interstitial B in the Ir(100) subsurface (1.7 × 10¹⁴ B atoms/cm², most stable position down to a depth of 2.15 Å) was studied in RPBE on rescaled rev-vdW-DF2 geometries (remark: the same calculation in rev-vdW-DF2 missed its lab check on pure metals; the real surface reconstructs, unlike this one; a host atom moved far off its site), where its absorption energy (B taken from gaseous BH3 minus 3/2 H2, negative if exothermic) equals -0.36 eV and its energy relative to B on the surface equals 1.86 eV.
Al/Rh-terminated RhAl(110) with B in a subsurface interstitial position (1.3 × 10¹⁴ B atoms/cm², most stable position down to a depth of 2.15 Å) was studied in rev-vdW-DF2 (remark: this method missed its lab check on pure metals), where its absorption energy (B taken from gaseous BH3 minus 3/2 H2, negative if exothermic) equals 0.32 eV and its energy relative to B on the surface equals 0.72 eV.
interstitial Cl in the Ti(0001) subsurface (1.9 Cl/nm², most stable site at a depth of 2.15–4.3 Å) was studied in RPBE on rescaled rev-vdW-DF2 geometries (remark: the same calculation in rev-vdW-DF2 missed its lab check on pure metals; magnetic, but relaxed without spin), where its absorption energy (Cl taken from gaseous HCl minus ½ H2, negative if exothermic) equals 0.57 eV and its energy relative to Cl on the surface equals 2.99 eV.
Within r2SCAN+rVV10 on rescaled rev-vdW-DF2 geometries, interstitial C in the Mo(111) subsurface (1.9 × 10¹⁴ C atoms/cm², most stable position down to a depth of 2.15 Å) (remark: the same calculation in rev-vdW-DF2 missed its lab check on pure metals) is found to have an absorption energy (C taken from gaseous CH4 minus 2 H2, negative if exothermic) of 2.29 eV and an energy relative to C on the surface of 0.96 eV.